trigonal FePtF₆ in P3̄1c by PBEsol → net moment 0.50 μB per atom
monoclinic ordered ZrS₁.₂₅Te₀.₇₅ in Pm, at the lattice parameters of Pt₄S₅Te₃ by r²SCAN+rVV10 (remark: doubtful: a control may not isolate what it is meant to, or may not be quite as described) → density of states within about 0.4 eV of the Fermi level 0.199 states/eV per atom
tetragonal ScGeTaO₆ in P4₂nm by PBEsol → calculated band gap 2.28 eV
Ir2B3 in P63/mmc by MACE-MPA-0 (machine-learned potential) (remark: doubtful: it relaxed to a cell whose proportions differ from the given one's by over 8%) → volume 9.8 Å³ per atom
FeCo4Pt in P6/mmm, +4.5% shear strain between [0001] and [11-20] by r2SCAN → net moment 1.81 μB per atom
tetragonal Hf₂Ge in I4/mcm, uniaxial [110] strain of +3% by PBEsol → volume 19.1 Å³ per atom
orthorhombic NbV₂Ge₆ in C222, ε_biax = -0.75% in the (010) plane by r2SCAN → lattice constant a 4.835 Å, lattice constant b 8.410 Å, lattice constant c 6.582 Å, density 7.824 g/cm³, mean distance to the nearest neighbour 2.580 Å, shortest distance from V to its first shell of neighbours 2.568 Å
hexagonal Mg₄IrAuIn₂ in P6̄m2 by optB88-vdW → volume 20.6 Å³ per atom
triclinic C₁₆H₁₁BrO in P1 by LDA (remark: doubtful: it includes the strain energy of another functional's geometry) → energy of formation -0.09 eV per atom
C10H4Bi2S2 in P21/c, +1% biaxial strain in the (001) plane by r²SCAN+D3(BJ)+SOC → density of states within about 0.4 eV of the Fermi level 0.094 states/eV per atom
orthorhombic MnFePtCo in Imm2, uniaxial [100] strain of -2.4% by PBEsol → net moment 0.00 μB per atom
orthorhombic Ga₂AlN₂P in Imm2, ε_biax = +1% in the (010) plane by LDA → volume 13.8 Å³ per atom
rhombohedral KIrS₂ in R3̄m by LDA → lowest optical phonon at the zone centre (negative if imaginary) 118.0 cm⁻¹
trigonal NaCu₂LaSb₂ in P3̄m1 by HSE06 → density of states within about 0.2 eV of the Fermi level 0.079 states/eV per atom
rhombohedral CdIn₄P₄S in R3m, ε_biax = -1% in the (0001) plane by HSE06 → calculated smallest direct gap 1.361 eV, energy relative to the unstrained cell 2.396 meV/atom, mean in-plane stress, positive in tension -1.424 GPa
tetragonal CaAg₆Sb₂ in P4/mmm by WC → calculated band gap 0.00 eV